Simulation summary

With r2SCAN meta-GGA, we obtain for a neutral vacancy on the carbon sublattice (V$_{\mathrm{C}}$) in lithium borocarbide (LiBC) [P6$_3$/mmc, hexagonal] (C-rich limit) an E$_f$ of 4.37 eV.
Calculations on a neutral vacancy on the nitrogen sublattice (V$_{\mathrm{N}}$) in Mg$_2$SrN$_2$ [P-3m1, trigonal] (N-rich limit) with r2SCAN meta-GGA yield an E$_f$ of 4.21 eV.
Calculations on a neutral vacancy on the tungsten sublattice (V$_{\mathrm{W}}$) in WCuO$_3$F$_2$ [P2$_1$/m, monoclinic] (W-rich limit) with r2SCAN meta-GGA yield an E$_f$ of 13.95 eV.
Calculations on a neutral vacancy on the aluminum sublattice (V$_{\mathrm{Al}}$) in AlAg$_2$BS$_4$ [I-4, tetragonal] (Al-rich limit) with r2SCAN meta-GGA yield an E$_f$ of 5.17 eV.
Calculations on a neutral vacancy on the sulfur sublattice (V$_{\mathrm{S}}$) in ordered AgTe$_{0.5}$S$_{1.5}$ [Cc, monoclinic] (under S-rich growth conditions, 4a site at x = 0.26, y = 0.46, z = 0.68) with r2SCAN meta-GGA yield an E$_f$ of 0.77 eV.
Calculations on a neutral vacancy on the zinc sublattice (V$_{\mathrm{Zn}}$) in ordered Mg$_{0.75}$Zn$_{0.25}$S [P-43m, cubic] (Zn-rich limit) with r2SCAN meta-GGA yield an E$_f$ of 5.32 eV.
With r2SCAN meta-GGA, we obtain for a neutral vacancy on the boron sublattice (V$_{\mathrm{B}}$) in Rh$_2$CaB$_2$ [Fddd, orthorhombic] (B-rich limit) an E$_f$ of 1.75 eV.
With r2SCAN meta-GGA, we obtain for a neutral La vacancy in LaTa3O9 [P21/m] (La-rich) an E$_f$ of 14.42 eV.
Calculations on a neutral Mn vacancy in Mn3Sn2 [Pnma] (site 4c at 0.09 0.25 0.12, Mn-rich) with r2SCAN meta-GGA yield an E$_f$ of 0.23 eV.
Calculations on a neutral Cu vacancy in Cu3AsS4 [Pmn21] (site 4b at 0.25 0.33 0.5, Cu-rich) with r2SCAN meta-GGA yield an E$_f$ of 0.47 eV.
With r2SCAN meta-GGA, we obtain for a neutral vacancy on the oxygen sublattice (V$_{\mathrm{O}}$) in rubidium perrhenate (RbReO$_4$) [I4$_1$/a, tetragonal] (O-rich limit) an E$_f$ of 4.12 eV.
With r²SCAN+rVV10, we obtain for a neutral Ca vacancy in Ba2CaSnSe4 [P2/m] (Ca-rich) an E$_f$ of 6.01 eV.
Calculations on a neutral vacancy on the phosphorus sublattice (V$_{\mathrm{P}}$) in BaP$_2$ [P2$_1$/c, monoclinic] (Wyckoff position 4e at (0.32, 0.63, 0.97), P-rich limit) with r²SCAN+rVV10 yield an E$_f$ of 1.21 eV.
With r2SCAN meta-GGA, we obtain for a neutral vacancy on the tantalum sublattice (V$_{\mathrm{Ta}}$) in CoTaP [Pnma, orthorhombic] (Ta-rich limit) an E$_f$ of 1.31 eV.
With r²SCAN+rVV10, we obtain for a neutral vacancy on the tin sublattice (V$_{\mathrm{Sn}}$) in Sn$_5$Sr$_3$S$_{12}$ [Ia-3d, cubic] (under Sn-rich growth conditions, 16a site at x = 0, y = 0, z = 0) an E$_f$ of 1.81 eV.
With r2SCAN meta-GGA, we obtain for a neutral vacancy on the indium sublattice (V$_{\mathrm{In}}$) in ordered In$_{0.5}$Ga$_{0.5}$N [I-42d, tetragonal] (In-rich limit) an E$_f$ of 6.08 eV.
With r2SCAN meta-GGA, we obtain for a neutral vacancy on the carbon sublattice (V$_{\mathrm{C}}$) in YB$_2$C [Pbam, orthorhombic] (C-rich limit) an E$_f$ of 2.63 eV.
Calculations on a neutral vacancy on the niobium sublattice (V$_{\mathrm{Nb}}$) in NbFe$_3$Sr$_3$Si$_2$O$_{14}$ [P321, trigonal] (Nb-rich limit) with r²SCAN+U yield an E$_f$ of 14.21 eV.
With r2SCAN meta-GGA, we obtain for a neutral N vacancy in Y3ZnN [Pnma] (N-rich) an E$_f$ of 4.52 eV.
Calculations on a neutral vacancy on the oxygen sublattice (V$_{\mathrm{O}}$) in quartz-type germanium(IV) oxide (O-rich limit) with r2SCAN meta-GGA yield an E$_f$ of 3.34 eV.
With r2SCAN meta-GGA, we obtain for a neutral vacancy on the fluorine sublattice (V$_{\mathrm{F}}$) in indium oxide fluoride (InOF) [Fddd, orthorhombic] (F-rich limit) an E$_f$ of 4.11 eV.
Calculations on a neutral vacancy on the manganese sublattice (V$_{\mathrm{Mn}}$) in Mn$_2$La$_2$O$_3$Se$_2$ [I4/mmm, tetragonal] (Mn-rich limit) with r2SCAN meta-GGA yield an E$_f$ of 1.57 eV.
Calculations on a neutral vacancy on the cesium sublattice (V$_{\mathrm{Cs}}$) in caesium tetrafluoroaluminate (CsAlF$_4$) [P-62m, hexagonal] (Cs-rich limit) with r2SCAN meta-GGA yield an E$_f$ of 7.48 eV.
With r2SCAN meta-GGA, we obtain for a neutral vacancy on the zirconium sublattice (V$_{\mathrm{Zr}}$) in cubic zirconium oxide sulfide (Zr-rich limit) an E$_f$ of 11.39 eV.
With r2SCAN meta-GGA, we obtain for a neutral vacancy on the palladium sublattice (V$_{\mathrm{Pd}}$) in GaPdLa [Pnma, orthorhombic] (Pd-rich limit) an E$_f$ of 2.19 eV.
Calculations on a neutral vacancy on the silicon sublattice (V$_{\mathrm{Si}}$) in MnYSi [P4/nmm, tetragonal] (Si-rich limit) with r2SCAN meta-GGA yield an E$_f$ of 3.27 eV.
With r2SCAN meta-GGA, we obtain for a neutral Ti vacancy in TiRu3O8 [Immm] (Ti-rich) an E$_f$ of 9.74 eV.
Calculations on a neutral vacancy on the tellurium sublattice (V$_{\mathrm{Te}}$) in InAgTeSe [I2$_1$2$_1$2$_1$, orthorhombic] (Te-rich limit) with r²SCAN+rVV10 yield an E$_f$ of 1.93 eV.
Calculations on a neutral vacancy on the iron sublattice (V$_{\mathrm{Fe}}$) in Al$_3$FeMn$_2$ [P4/mmm, tetragonal] (Fe-rich limit) with r2SCAN meta-GGA yield an E$_f$ of 0.91 eV.
Calculations on a neutral vacancy on the molybdenum sublattice (V$_{\mathrm{Mo}}$) in D019 Co$_3$Mo (Mo-rich limit) with r2SCAN meta-GGA yield an E$_f$ of 3.03 eV.
With r2SCAN meta-GGA, we obtain for a neutral vacancy on the bismuth sublattice (V$_{\mathrm{Bi}}$) in α-bismuth orthotantalate (Bi-rich limit) an E$_f$ of 6.95 eV.
Calculations on a neutral vacancy on the phosphorus sublattice (V$_{\mathrm{P}}$) in RuP$_3$O$_9$ [P-1, triclinic] (2i, frac. coords. 0.24 0.31 0.23, μ_P at the P-rich limit) with r2SCAN meta-GGA yield an E$_f$ of 7.61 eV.